Computed values

rSCAN gives a 2D slab of PtS₂ an ionization energy of 6.71 eV.
LDA gives In₃NPAs (P3m1) an electronic density of states near the Fermi level (within about 0.4 eV) of 0.109 states/eV per atom.
MACE-MPA-0 (machine-learned potential) gives a neutral Ge-on-Si antisite in SnGeSi2O8 (C2) (24-atom cell, from the pure elements) an E_form of 3.46 eV.
Experimentally, TiSrO3 (Pm-3m) has an electronic permittivity of 6.1 (refractive index squared) and a refractive index of 2.409 (single crystal, at 589 nm, Verneuil boule). GGA-PBE gives TiSrO₃ (P4mm) a mean clamped-ion dielectric constant of 5.998 and a static refractive index n(0) averaged over directions of 2.449.
PET-MAD-S 1.6 (machine-learned potential) gives Pb₃SSeTe (P3m1) a frequency of the lowest Γ-point optical mode (negative values denote imaginary frequencies) of 35.07 cm-1.
GGA-PBEsol gives RuIrO4 (P-421m) an electronic density of states near the Fermi level (within about 0.4 eV) of 0.489 states/eV per atom.
Measurements on BeSe (F-43m) find a band gap of 4.2 eV. PBE0 gives zinc-blende BeSe (F-43m) a calculated widest band gap in the vicinity of the Fermi level of 4.215 eV and a calculated highest occupied to lowest unoccupied eigenvalue gap of 4.215 eV.
LDA gives the (0 0 1) surface plane of YLaO₃ (C2/m) (17.2 Å thick film) a calculated smallest direct gap of 3.655 eV.